DFT results

[r2SCAN+rVV10] tetragonal ordered AlSb0.5As0.5 in P-4m2, #115, Fe_Al, atomically ordered alloy: net atomic charge of Fe from Bader analysis, defect charge state 0 = 0.72 e, net atomic charge of Fe from Bader analysis, defect charge state -1 = 0.64 e
[r²SCAN] tetragonal zirconia, Fe_i: net atomic charge of Fe from Bader analysis, defect charge state -2 = 0.15 e
[r2SCAN+rVV10] bare α-Fe2O3(01-12), top Fe atom (originally bonded to 5 O) carrying 2 HCOO (the surface has 2 H on its O atoms), 1.35 nm² cell (remark: a state may be metastable): Bader partial charge on the iron atom = 1.83 e, total Bader charge on the ligands = -1.40 e, outward atomic displacement of Fe = 0.10 angstrom, shortest iron–surface bond length = 1.87 angstrom, number of remaining Fe–surface bonds = 4
[r²SCAN] ferroelectric lithium niobate, Fe_Li: net atomic charge of Fe from Bader analysis, defect charge state +7 = 2.01 e, net atomic charge of Fe from Bader analysis, defect charge state +4 = 1.99 e, net atomic charge of Fe from Bader analysis, defect charge state +2 = 1.88 e, net atomic charge of Fe from Bader analysis, defect charge state +1 = 1.55 e, net atomic charge of Fe from Bader analysis, defect charge state 0 = 1.38 e, net atomic charge of Fe from Bader analysis, defect charge state -1 = 1.30 e